Relaxed structures from a DFT study of the aqueous equilibrium [WO(OH)3(H2O)2] + H3PO4 ⇌ [WO(H2PO4)(OH)2(H2O)2] + H2O; ligand, in any protonation state: phosphate

They can include metastable forms and fragments. Learned potentials proposed many of the starting structures.

A dissolved species (8 H, 9 O, 1 P and 1 W atoms, doublet), relaxed in B3LYP-D4 in a continuum of water:
19
pbc="F F F"
W 0.994 -0.137 -0.79
O 0.509 -0.632 1.156
P -0.676 -1.3 1.884
O -0.388 -1.82 3.237
O -1.274 -2.387 0.912
O -1.85 -0.19 1.903
O 1.884 1.723 -0.04
O -0.263 -1.553 -1.311
O 0.74 0.679 -2.545
O 2.544 -0.875 -0.877
O -0.798 1.271 -0.287
H -1.845 0.379 2.694
H 1.228 2.384 0.247
H 2.488 2.183 -0.649
H -0.562 -1.593 -2.234
H -1.018 -2.204 -0.05
H 1.041 1.597 -2.64
H -1.362 1.519 -1.038
H -1.39 0.958 0.428

A dissolved species (6 H, 8 O, 1 P and 1 W atoms, doublet), relaxed in B3LYP-D4 in a continuum of water:
16
pbc="F F F"
W -1.064 0.561 0.229
O -0.343 -1.16 -0.503
P 0.858 -2.119 -0.307
O 0.547 -3.563 -0.339
O 1.824 -1.664 -1.497
O 1.572 -1.72 1.046
O 0.658 0.703 1.174
O -1.299 2.638 0.545
O -1.553 1.057 -1.583
O -2.373 0 1.184
H 2.607 -2.229 -1.613
H 0.879 1.496 1.689
H -1.427 0.377 -2.266
H -0.738 3.143 1.161
H 1.422 -0.749 1.262
H -1.571 3.229 -0.182

A dissolved species (6 H, 8 O, 1 P and 1 W atoms, doublet), relaxed in B3LYP-D4 in a continuum of water:
16
pbc="F F F"
W 1.017 0.15 -0.336
O 0.017 -1.68 -0.382
P 0.212 -2.019 1.141
O 1.074 -0.729 1.488
O 0.785 -3.33 1.501
O -1.193 -1.853 1.871
O 0.207 1.023 -2.114
O 1.242 1.937 0.39
O 2.529 -0.243 -1.035
O -1.246 0.619 0.329
H -1.618 -0.999 1.65
H -0.441 0.507 -2.627
H -0.101 1.948 -2.104
H 0.842 2.698 -0.062
H -1.924 0.443 -0.345
H -1.402 1.528 0.634

A dissolved species (8 H, 9 O, 1 P and 1 W atoms, doublet), relaxed in B3LYP-D4 in a continuum of water:
19
pbc="F F F"
W -0.008 -1.436 0.196
O 0.537 0.257 1.266
P -0.016 1.692 1.316
O 0.488 2.409 2.629
O -1.506 1.764 1.261
O 0.697 2.498 0.148
O -0.556 -2.435 -1.386
O -0.29 -2.523 1.495
O 1.882 -1.65 -0.208
O 0.281 0.366 -1.55
O -1.953 -0.542 0.084
H 1.454 2.442 2.751
H 0.68 1.958 -0.68
H 0.126 -2.883 -1.913
H 2.125 -2.325 -0.863
H 1.01 0.12 -2.144
H -0.496 0.471 -2.126
H -2.448 -0.565 -0.753
H -2.007 0.382 0.478

A dissolved species with 12 outer waters (32 H, 21 O, 1 P and 1 W atoms, doublet), relaxed in B3LYP-D4 in a continuum of water:
55
pbc="F F F"
W 0.522 -0.694 -1.869
O 0.631 -1.241 0.117
P -0.391 -1.594 1.204
O 0.171 -2.373 2.353
O -1.568 -2.382 0.505
O -0.949 -0.193 1.68
O 1.793 0.852 -1.296
O -1.134 -1.797 -1.913
O -0.107 0.316 -3.438
O 1.703 -1.75 -2.536
O -0.929 0.945 -0.85
H -1.725 -0.206 2.337
H 2.16 0.854 -0.363
H 2.444 1.363 -1.896
H -1.828 -1.525 -2.552
H -1.538 -2.22 -0.521
H 0.027 1.283 -3.397
H -1.9 0.826 -1.041
H -0.88 0.902 0.126
O -2.939 -0.377 3.338
H -3.051 0.336 3.986
H -2.609 -1.168 3.843
O -1.711 -2.534 4.414
H -1.003 -2.57 3.73
H -2.191 -3.371 4.323
O 2.081 4.516 -2.583
H 1.212 4.055 -2.489
H 2.177 5.042 -1.774
O -0.242 3.07 -2.516
H -0.489 2.466 -1.779
H -1.06 3.528 -2.759
O -2.788 -0.364 -3.705
H -3.184 0.033 -2.901
H -1.881 0.018 -3.742
O -4.12 -1.119 0.846
H -3.937 -0.738 1.728
H -3.344 -1.698 0.704
O 3.553 2.203 -2.58
H 4.195 2.203 -1.83
H 3.137 3.101 -2.581
O -3.58 0.622 -1.19
H -3.839 0.025 -0.438
H -4.091 1.436 -1.072
O 2.865 0.946 1.121
H 2.442 1.63 1.662
H 2.831 0.116 1.667
O 2.798 -1.347 2.596
H 1.899 -1.745 2.612
H 3.031 -1.21 3.527
O 5.094 1.865 -0.308
H 4.376 1.548 0.287
H 5.46 2.646 0.134
O 0.98 -5.008 2.044
H 0.746 -5.442 2.877
H 0.682 -4.077 2.157

A dissolved species with 12 outer waters (32 H, 21 O, 1 P and 1 W atoms, doublet), relaxed in B3LYP-D4 in a continuum of water:
55
pbc="F F F"
W -0.167 -0.957 -0.665
O -0.749 -1.429 1.273
P -2.009 -2.063 1.913
O -1.767 -2.637 3.267
O -2.573 -3.122 0.899
O -3.12 -0.926 1.931
O 0.682 0.821 0.105
O -1.395 -2.388 -1.242
O -0.247 -0.148 -2.448
O 1.356 -1.775 -0.638
O -2.094 0.295 -0.456
H -2.888 -0.138 2.527
H 0.204 1.446 0.74
H 1.372 1.303 -0.439
H -1.327 -2.72 -2.172
H -2.209 -2.966 -0.046
H -0.089 0.82 -2.529
H -2.045 1.279 -0.591
H -2.635 0.132 0.34
O -2.298 1.092 3.373
H -1.729 0.598 4.031
H -2.942 1.597 3.894
O 3.195 -0.636 -2.508
H 2.648 -0.864 -3.289
H 2.731 -1.103 -1.784
O -0.913 -3.358 -3.765
H -1.623 -3.248 -4.416
H -0.19 -2.765 -4.075
O 4.683 3.164 -0.487
H 4.826 4.036 -0.888
H 4.596 3.344 0.463
O -1.793 2.935 -0.837
H -1.088 2.945 -1.532
H -2.527 3.465 -1.182
O 0.202 2.613 -2.658
H 0.266 3.036 -3.527
H 1.127 2.514 -2.321
O -0.758 -0.507 4.873
H 0.086 -0.442 4.373
H -1.162 -1.318 4.497
O 1.105 -1.474 -4.311
H 0.577 -0.912 -3.677
H 1.01 -1.049 -5.177
O 1.324 -0.704 3.029
H 1.904 -0.018 2.666
H 0.652 -0.872 2.335
O -0.602 2.486 1.64
H -1.223 2.023 2.249
H -1.154 2.826 0.905
O 2.503 1.841 -1.507
H 3.287 2.321 -1.147
H 2.834 1.007 -1.926
O 0.884 -3.486 3.755
H -0.061 -3.278 3.596
H 1.325 -2.637 3.569
